Computed values

MoPd$_{12}$Zn$_{3}$ (P4/mmm, tetragonal) by DFT (r2SCAN) -> PDOS(E$_{F}$) of molybdenum 4d orbitals per eV per atom of Mo 0.94, PDOS(E$_{F}$) of palladium 4d orbitals per eV per atom of Pd 0.74, PDOS(E$_{F}$) of zinc 3d orbitals per eV per atom of Zn 0.012
Ti$_{2}$CrSi$_{2}$ (P4/mbm, tetragonal) by DFT (r2SCAN) -> PDOS(E$_{F}$) of titanium 3d orbitals per eV per atom of Ti 0.61, PDOS(E$_{F}$) of chromium 3d orbitals per eV per atom of Cr 0.62, PDOS(E$_{F}$) of silicon 3p orbitals per eV per atom of Si 0.11
La$_{5}$Rh$_{2}$Pd$_{2}$ (Cmce, orthorhombic) by DFT (r2SCAN) -> PDOS(E$_{F}$) of lanthanum 5d orbitals per eV per atom of La 0.60, PDOS(E$_{F}$) of lanthanum 4f orbitals per eV per atom of La 0.061, PDOS(E$_{F}$) of rhodium 4d orbitals per eV per atom of Rh 0.12, PDOS(E$_{F}$) of palladium 4d orbitals per eV per atom of Pd 0.077
ScRuGa2 (Fm-3m) by DFT (r2SCAN) -> PDOS(E$_{F}$) of scandium 3d orbitals per eV per atom of Sc 0.37, PDOS(E$_{F}$) of ruthenium 4d orbitals per eV per atom of Ru 0.77, PDOS(E$_{F}$) of gallium 4s orbitals per eV per atom of Ga 0.080, PDOS(E$_{F}$) of gallium 4p orbitals per eV per atom of Ga 0.15
Mn6VO12 (R-3) by r2SCAN+U -> PDOS(E$_{F}$) of manganese 3d orbitals per eV per atom of Mn 0.31, PDOS(E$_{F}$) of vanadium 3d orbitals per eV per atom of V 0.21, PDOS(E$_{F}$) of oxygen 2p orbitals per eV per atom of O 0.29
PtCrO2 (R-3m) by r2SCAN+U -> PDOS(E$_{F}$) of platinum 5d orbitals per eV per atom of Pt 0.31, PDOS(E$_{F}$) of chromium 3d orbitals per eV per atom of Cr 0.007, PDOS(E$_{F}$) of oxygen 2p orbitals per eV per atom of O 0.010
Ti$_{2}$Cu$_{3}$ (I4/mmm, tetragonal) by DFT (r2SCAN) -> PDOS(E$_{F}$) of titanium 3d orbitals per eV per atom of Ti 0.90, PDOS(E$_{F}$) of copper 3d orbitals per eV per atom of Cu 0.11
Ni$_{15}$PtZn$_{4}$ (P4/mmm, tetragonal) by DFT (r2SCAN) -> PDOS(E$_{F}$) of nickel 3d orbitals per eV per atom of Ni 0.81, PDOS(E$_{F}$) of platinum 5d orbitals per eV per atom of Pt 0.78, PDOS(E$_{F}$) of zinc 3d orbitals per eV per atom of Zn 0.021
Co$_{5}$PdS$_{8}$ (F$\bar{4}$3m, cubic) by DFT (r2SCAN) -> PDOS(E$_{F}$) of cobalt 3d orbitals per eV per atom of Co 0.36, PDOS(E$_{F}$) of palladium 4d orbitals per eV per atom of Pd 0.75, PDOS(E$_{F}$) of sulfur 3p orbitals per eV per atom of S 0.26
CsPt$_{4}$O$_{8}$ (R$\bar{3}$m, rhombohedral) by DFT (r2SCAN) -> PDOS(E$_{F}$) of platinum 5d orbitals per eV per atom of Pt 0.89, PDOS(E$_{F}$) of oxygen 2p orbitals per eV per atom of O 0.34
CaRhB4 (Cmmm) by DFT (r2SCAN) -> PDOS(E$_{F}$) of calcium 3d orbitals per eV per atom of Ca 0.067, PDOS(E$_{F}$) of rhodium 4d orbitals per eV per atom of Rh 0.27, PDOS(E$_{F}$) of boron 2p orbitals per eV per atom of B 0.094
MgCoSn$_{4}$ (I4/mcm, tetragonal) by DFT (r2SCAN) -> PDOS(E$_{F}$) of cobalt 3d orbitals per eV per atom of Co 0.35, PDOS(E$_{F}$) of tin 5s orbitals per eV per atom of Sn 0.072, PDOS(E$_{F}$) of tin 5p orbitals per eV per atom of Sn 0.24